Computed values

* C10H5FN2 (P-1, #2): rVV10 computed electronic band gap 2.16 eV
* MoIrCu2Al2 (Fmm2, #42): GGA-PBEsol bulk modulus 192 GPa